ScInO3 (space group R-3), (0001) surface, 9.6 Å film by LDA (remark: doubtful: it includes the strain energy of another functional's geometry) → surface energy 1.44 J/m2
rutile TiO2 (space group P42/mnm), (100) surface, 4.6 Å film by PBE → electron affinity 4.76 eV [measured: TiO2 (rutile, P42/mnm): electron affinity 3.9 eV (approximate)]
trigonal Gd$_{8}$O$_{8}$Se$_{3}$S (space group P$\bar{3}$m1) by PBE → ΔH$_{f}$ -3.09 eV atom⁻¹
RuFe3C4 (space group R3) by PET-OMat-S (machine-learned potential) → cell volume per atom 8.9 Å³ per atom
bcc Fe(001) surface (space group Im$\bar{3}$m), 7.0 Å thick layer by optB88-vdW (remark: doubtful: it includes the strain energy of another functional's geometry) → surface energy 2.77 J/m2 [measured: Fe (Im-3m): mean surface energy 1.95 J/m² (in ultra high vacuum or helium)]
Cs2AgGaF6 (space group Fm-3m), (110) surface, 9.5 Å film by PBE+D3 → ionization potential 6.38 eV
hexagonal WMoSe$_{4}$ (space group P$\bar{6}$m2), at a (0001) biaxial strain of -1.2% by PBE+D3(BJ) → lattice constant a 3.240 Å, cell length c 12.82 Å
orthorhombic RhCo$_{2}$(001) surface (space group Immm), 7.7 Å thick layer by PBEsol → maximum local spin moment 1.910 Bohr magnetons
rutile-type MnF$_{2}$, point defect S$_{\mathrm{F}}$, 1 in every 16 substituted by PBEsol (remark: doubtful) → net magnetic moment of the simulation cell (spin only) 0.334 Bohr magnetons, maximum local spin moment 4.532 Bohr magnetons
delta-AuSn (space group P63/mmc), (10-10) surface, 11.3 Å film by PBE+D3(BJ) → density of states within about 0.2 eV of the Fermi energy 0.488 states/eV per atom
fluorite CdF$_{2}$(110) surface (space group Fm$\bar{3}$m), 7.7 Å thick layer by PBEsol → ionization potential 7.49 eV [measured: CdF2 (Fm-3m): ionisation energy 11.7 eV (photoemission threshold, UPS)]
LuYO3 (space group P3m1), (11-20) surface, 3.6 Å film by MACE-MPA-0 (machine-learned potential) → surface energy 1.26 J/m2
trigonal ScAgSn (space group P31m), point defect Al$_{\mathrm{Sn}}$ (next to 6 Ag and 3 Sc), 1 in every 9 substituted by PBEsol → substitution energy E$_{sub}$ 0.13 eV
monoclinic SiGe(100) surface (space group C2/m), H-terminated 12.8 Å slab by PBE0@PBE → calculated E$_{gap}$ 2.12 eV [measured: Si0.5Ge0.5 (alloy, amorphous): optical gap 1.45 eV (film, hydrogenated a-Si,Ge:H, about 50 at.% Ge, glow discharge, Tauc plot)]
monoclinic Ru$_{2}$GeSi (space group P2$_{1}$) by PBEsol → Hill shear modulus 99.02 GPa, Hill Young's modulus E$_{H}$ 257.1 GPa, Poisson's ratio from the Hill-averaged bulk and shear moduli 0.298, aggregate compressional wave velocity V$_{P}$ 6.083 km s⁻¹, aggregate shear-wave velocity V$_{S}$ 3.263 km s⁻¹
trigonal WMo$_{3}$S$_{3}$Se$_{5}$ (space group P3m1), point defect As$_{\mathrm{S}}$ (site 3 of 3), 1 in every 9 substituted by LDA (remark: doubtful: it includes the strain energy of another functional's geometry) → substitution energy E$_{sub}$ 1.80 eV
tetragonal GePb$_{2}$ (space group I$\bar{4}$m2), point defect Ge$_{\mathrm{Pb}}$ (q = 0) (next to 2 Ge and 2 Pb), 30-atom supercell, Pb-rich conditions by r²SCAN → energy of formation -0.66 eV
Na3WN3 (space group Cc), Ca substituting for Na (site 4 of 6), 1 in 12 by PBE → lattice constant a 14.30 Å, unit cell dimension b 10.90 Å, cell length c 6.460 Å, average bond length at the dopant site (4 nearest neighbors) 2.419 Å, atomic volume change ΔΩ/Ω$_{0}$ 2.059 %
VNi$_{2}$, (001)-cut slab, thickness of about 8 Å, with substitution of the outermost Ni by Ag by PBE → density of states within about 0.2 eV of the Fermi energy 0.883 states/eV per atom
orthorhombic AuCuAl$_{4}$ (space group Cmme) by r²SCAN (remark: doubtful: it includes the strain energy of another functional's geometry) → ΔH$_{f}$ -0.14 eV atom⁻¹
Ga2AlP2As (space group P3m1) by PBE → cell volume per atom 21.8 Å³ per atom
SnPb2S3 (space group Immm) by PBEsol → cell volume per atom 24.9 Å³ per atom
rhombohedral CdHgS$_{2}$ (space group R3m) by HSE06 → calculated E$_{gap}$ 1.05 eV
orthorhombic InAl$_{2}$As$_{2}$Sb(010) surface (space group Imm2), 4.2 Å thick layer by r²SCAN+D3(BJ) → ionization potential 4.91 eV
tetragonal SnSi$_{4}$Ge$_{5}$ (space group I$\bar{4}$), point defect B$_{\mathrm{Si}}$, 25% B doping by LDA → lattice constant a 8.593 Å, cell length c 5.483 Å, average bond length at the dopant site (4 nearest neighbors) 2.082 Å, atomic volume change ΔΩ/Ω$_{0}$ -8.252 %
GeZrO4 (space group Cmmm) by MACE-MPA-0+D3(BJ) (machine-learned potential) → ΔH$_{f}$ -2.63 eV atom⁻¹
orthorhombic Fe$_{7}$Co$_{5}$NiPt (space group Amm2) by PBE → net magnetization 2.11 μ_B/atom
trigonal Ir$_{2}$ZnSi$_{2}$(0001) surface (space group P$\bar{3}$m1), 11.0 Å thick layer by rev-vdW-DF2 (remark: doubtful: it includes the strain energy of another functional's geometry) → surface energy 1.52 J/m2
stishovite (SiO$_{2}$) (space group P4$_{2}$/mnm), (001)-oriented surface, 5.4 Å thick layer by MACE-MPA-0 (machine-learned potential) → surface energy 0.68 J/m2 [measured: SiO2 (amorphous): mean surface energy 0.259 J/m² (296 K, surface in air, HF solution calorimetry)]
trigonal Cd$_{4}$Hg$_{2}$SSe$_{5}$ (space group P3m1), point defect V$_{\mathrm{Cd}}$ (q = 0) (site 4 of 4), supercell of 36 atoms by vdW-DF-cx → calculated largest gap near E$_{F}$ 0.272 eV, calculated ε(lowest unoccupied) − ε(highest occupied) 0.000 eV
WMoTe$_{3}$Se, two-dimensional (2D) nanosheet by optB88-vdW → density of states within about 0.4 eV of the Fermi energy 0.244 states/eV per atom, enthalpy of mixing from the two-dimensional end members WMoTe$_{4}$ and WMoSe$_{4}$ of the same structure type -16.89 meV per atom
orthorhombic SiC(100) surface (space group Pmma), 6.0 Å thick layer by non-SCC DFTB (tight binding) → surface energy 1.29 J/m2 [measured: SiC (hexagonal, P63mc): mean surface energy 3 J/m²]